| formula | space group | system | theory | remark | result |
|---|---|---|---|---|---|
| Pb5CdSn2S8 | Cm | - | r2SCAN | - | hole mass (harmonic mean over directions) 0.334 m_e |
| Sr2ZrO2S2 | I4/mmm | - | r2SCAN | - | hole mass (harmonic mean over directions) 0.542 m_e; median energy of the optical transitions 7.046 eV |
| Mg8SSe7 | P3m1 | biaxially strained by -4.5% in the (0001) plane | vdW-DF-C09 | - | hole mass (harmonic mean over directions) 0.654 m_e |
| Rb2ZrClBr5 | I4mm | - | PBEsol | doubtful | hole mass (harmonic mean over directions) 1.119 m_e |
| CClN | Pmmn | at the lattice parameters of CBrN | rev-vdW-DF2 | doubtful | hole mass (harmonic mean over directions) 4.345 m_e |
| HfO2 | Pbcn | +1.5% uniaxial strain along [001] | HSE06 | doubtful: two programs disagree under PBEsol | hole mass (harmonic mean over directions) 1.562 m_e |
| C3HClTe3 | P2_1/c | P = 2 GPa | LDA | - | hole mass (harmonic mean over directions) 1.100 m_e |
| Na2YLaO4 | P2/m | - | PBEsol | - | hole mass (harmonic mean over directions) 1.310 m_e; shear modulus (Hill average) 44.47 GPa; Young's modulus (Hill average) 112.1 GPa; Poisson's ratio (Hill average) 0.260; longitudinal speed of sound in a polycrystal 5.379 km/s |